Calculated properties

PtGaSi (F-43m), neutral Ga monovacancy (VGa), pure-element reservoirs, 48-atom supercell / r²SCAN (remark: doubtful) / ΔEf 1.4 eV